DFT results

Crystal	Space group	Functional	Calculated density [g/cm3]	Mean nearest-neighbour (NN) spacing [Å]	a [Å]	Unit-cell parameter b [Å]	Cell length c [Å]	Lattice angle β of the conventional cell [°]
In3GaSb2N2	No. 6	PBEsol	6.413	2.246	6.394	3.952	7.029	91.82
Zn6TeSO4	No. 8	PBE	5.479	2.103	6.098	10.71	5.717	90.04
Mg2ZnCuO4	No. 6	PBEsol	4.115	1.933	5.324	3.252	5.629	90.27
Ga2AlBP4	Pm	PBEsol	3.509	2.169	6.090	3.648	6.415	90.03